Calculated properties

Formula & Space group & Case & Functional & Remark & Result & measured \\
\hline
AlAsIn2Sb2 & No. 156 & In-site Si (next to 4 Sb), Si doping level: 12.5% & DFT (PBEsol) & - & density of electronic states g(E) within roughly 0.4 eV on either side of the Fermi level 0.149 states/eV per atom & - \\
AlIn2GaAs4 & P-42m & - & DFT (r2SCAN) & - & theoretical width of the largest electronic gap close to EF 0.737 eV; theoretical E_LUMO − E_HOMO 0.737 eV & - \\
CsCl-type cobalt monosilicide & No. 221 & - & DFT (LDA) & doubtful: it includes the strain energy of another functional's geometry & E_f -0.55 eV/atom & CoSi (FeSi type, P213): formation enthalpy -24 kcal/mol \\
Mg5Au & R32 & (10-10) surface, 7.7 Å film & DFT (LDA) & - & density of electronic states g(E) within roughly 0.2 eV on either side of the Fermi level 0.487 states/eV per atom & - \\